{"formula": "MoCoP2", "sg": "P63/mmc", "xc": "PBEsol", "net magnetic moment [μB per atom]": 0.0}
{"formula": "Cu7Au", "sg": "Fm-3m", "xc": "r2SCAN+rVV10", "net magnetic moment [μB per atom]": 0.0}
{"formula": "Fe3Rh3Ge2", "sg": "Pmmm", "xc": "r2SCAN", "net magnetic moment [μB per atom]": 1.3}
{"formula": "Ac3Mg2Au3In", "sg": "Amm2", "xc": "r2SCAN", "net magnetic moment [μB per atom]": 0.0}
{"formula": "ScNi4Zn", "sg": "F-43m", "xc": "r2SCAN+rVV10", "net magnetic moment [μB per atom]": 0.0}
{"formula": "Mg2ScSbO6", "sg": "R3", "xc": "HSE06", "net magnetic moment [μB per atom]": 0.0}
{"formula": "Mn2Ge3O8", "sg": "C2/m", "xc": "r2SCAN", "net magnetic moment [μB per atom]": 0.0}
{"formula": "Rh2Ta9S6", "sg": "P-62m", "xc": "r2SCAN", "net magnetic moment [μB per atom]": 0.0}
{"formula": "AlSiCN", "sg": "P3m1", "xc": "r2SCANh", "net magnetic moment [μB per atom]": 0.0}
{"formula": "Cu16Mg8FeSn7Te32", "sg": "I-42m", "xc": "r2SCAN+rVV10", "net magnetic moment [μB per atom]": 0.1}
{"formula": "La3In5", "sg": "Cmcm", "xc": "r2SCAN+rVV10", "net magnetic moment [μB per atom]": 0.0}
{"formula": "CeMo2Si2C", "sg": "P4/mmm", "xc": "r2SCAN", "net magnetic moment [μB per atom]": 0.0}
{"formula": "Ti3AlO", "sg": "Pm-3m", "xc": "r2SCAN", "remark": "the magnetic order is undecided", "net magnetic moment [μB per atom]": 0.3}
{"formula": "BaCu3Al2", "sg": "Cmmm", "xc": "r2SCAN", "net magnetic moment [μB per atom]": 0.0}
{"formula": "beta-ZnMoO4", "xc": "r2SCANh", "net magnetic moment [μB per atom]": 0.0}
{"formula": "α-Cs2MoO4", "sg": "Pnma", "xc": "HSE06", "net magnetic moment [μB per atom]": 0.0}
{"formula": "Li2AgSn", "sg": "F-43m", "xc": "r2SCAN", "net magnetic moment [μB per atom]": 0.0}
{"formula": "Zr3TiSn4O12", "sg": "Pm", "xc": "r2SCAN", "net magnetic moment [μB per atom]": 0.0}
{"formula": "Ti5C3As2", "sg": "R-3m", "xc": "r2SCAN", "net magnetic moment [μB per atom]": 0.0}
{"formula": "Sc4Ti3O12", "sg": "P-1", "xc": "HSEsol", "net magnetic moment [μB per atom]": 0.0}
{"formula": "TiSn5O12", "sg": "Cmmm", "xc": "r2SCAN", "net magnetic moment [μB per atom]": 0.0}
{"formula": "In5Bi3", "sg": "I4/mcm", "xc": "PBEsol", "net magnetic moment [μB per atom]": 0.0}
{"formula": "AgAuO2", "sg": "P21/c", "xc": "HSE06", "net magnetic moment [μB per atom]": 0.0}
{"formula": "Sr2NiUO6", "sg": "P21/c", "xc": "r2SCAN+U", "remark": "the magnetic order is undecided", "net magnetic moment [μB per atom]": 0.0}